| Formula | Space group | Case | Method | Remark | Substitution energy [eV] |
|---|---|---|---|---|---|
| RbTlS | P3m1 | selenium at the sulfur position, substitution level 1/9 | DFT (LDA) | doubtful: it includes the strain energy of another functional's geometry | 0.17 |
| IrCoPt | I4mm | Mn substituting for Ir, 1 in 18 | DFT-PBEsol | - | -0.47 |